Calculated properties

Task: estimate the r2SCAN+D3(BJ)-ATM result for a neutral Cu-site vacancy (site 2 of 2) in orthorhombic ordered CuIn0.5Ga0.5O2 [Pmma] (periodic cell with 32 atoms).
Answer: net spin magnetic moment per cell 1 μB and maximum spin magnetic moment on a single atom 0.170 μB

Task: estimate the DFT (PBEsol) result for tetragonal ordered Cs2.5K0.5TeH [I4/mmm].
Answer: aggregate shear-wave velocity VS 1.517 km s⁻¹ and Debye characteristic temperature from elastic data 149.5 K

Task: estimate the LAK result for a neutral Mo-site vacancy (site 1 of 2) in hexagonal MoP [P6_3/mmc] (32-site supercell, μ_Mo at the Mo-rich limit) (remark: doubtful: it includes the strain energy of another functional's geometry).
Answer: E_f 2.65 eV

Task: estimate the DFT-LDA result for the (11-20) surface of InGaAsSb [R3m] (6.4 Å film).
Answer: electronic density of states near the Fermi level (within about 0.2 eV) 0.094 states/eV per atom

Task: estimate the PET-OMat-S+D3(BJ) (machine-learned potential) result for Ge replacing Ga in orthorhombic ordered In0.5Ga0.25Al0.25Sb [Pmm2] (site fraction 1/4).
Answer: ΔE_sub 0.75 eV

Q: What does DFT (PBE) give for a (1 0 0)-oriented surface of orthorhombic InGaAlAs3 [Imm2] (6.2-Å-thick slab)?
A: The average nearest-neighbor distance is 2.526 angstrom, the vertical distance between the film's topmost and bottommost nuclei is 4.777 angstrom and the closest atom–atom distance is 2.480 angstrom.

Q: What does DFT (PBEsol) give for tetragonal ordered In0.2Ga0.8As0.2P0.8 [I-4]?
A: The ΔHf is -0.34 eV atom⁻¹.

Q: What does DFT-LDA give for a (1 1 1)-oriented surface of cubic Cu2O [Pn-3m] (9.7-Å-thick slab)?
A: The computed min. direct gap is 0.631 eV.
Experiment gives bulk Cu2O (cubic, Pn-3m) a band gap of 2.17 eV (298 K).

Task: estimate the MACE-MPA-0 (machine-learned potential) result for monoclinic YScTa2O8 [P2].
Answer: polycrystalline shear modulus in the Voigt-Reuss-Hill approximation 53.10 GPa, VRH-averaged elastic modulus E 141.9 GPa, polycrystalline Poisson's ratio ν (Hill average) 0.337, polycrystalline longitudinal sound velocity 5.608 km s⁻¹, aggregate shear-wave velocity VS 2.784 km s⁻¹ and Debye characteristic temperature from elastic data 399.8 K

Q: What does DFT (PBEsol) give for the (001) surface of MnP-type ZrTe [Pnma] (3.5 Å film) (remark: doubtful: it includes the strain energy of another functional's geometry)?
A: The specific surface energy is 1.25 J m⁻².

Task: estimate the DFT (r2SCAN) result for KFeTe2 [C2/c] (under +3% of biaxial strain in the (010) plane).
Answer: maximum spin magnetic moment on a single atom 3.341 μB

Q: What does DFT (PBEsol) give for a neutral Zn vacancy in Ru2ZnGe [P4/mmm] (32-atom cell)?
A: The average nearest-neighbor outward relaxation at the defect site is 0.016 angstrom and the maximum change in position of a host atom is 0.086 angstrom.